Calculated properties

a mean-field microkinetic model on optB88-vdW//rev-vdW-DF2 (worse than guessing on published processes) gives thermal Rh ALD on Rh(111) with [Rh(hfac)(CO)2] as precursor and HCOOH as co-reactant (doses: 10 Pa for 2 s then 100 Pa for 10 s, with 5 s purges, hfac: hexafluoroacetylacetonate) (remark: this model missed its lab check; the model has no sink for the precursor's carbon, so any that stays limits growth; no growth of Rh, with solid C favoured; that may be false, as this functional puts deposition too far uphill; not yet steady) a net Rh growth per cycle (100 °C) of 0.012 atoms/nm².

a mean-field microkinetic model on optB88-vdW//rev-vdW-DF2 (worse than guessing on published processes) predicts that thermally driven atomic layer deposition of RhSi on RhSi(011) (MnP prototype, b < a < c, Si termination) with the [RhCl(CO)2]2 half-cycle followed by the SiH2Cl2 half-cycle (doses: 10 Pa for 2 s then 100 Pa for 10 s, with 5 s purges) (remark: this model missed its lab check; growth from the precursor alone may be false; the model has no sink for the precursor's carbon, so any that stays limits growth; some by-products' volatility is assumed; saturation is unsure, as dense layers rebuild the surface; self-limited growth; the amount may depend on the film's assumed reach) has a net Rh growth per cycle (200 °C) of 5.2 atoms/nm², a net Si growth per cycle (200 °C) of 5.2 atoms/nm², a net Rh growth per cycle (300 °C) of 10 atoms/nm² and a net Si growth per cycle (300 °C) of 10 atoms/nm².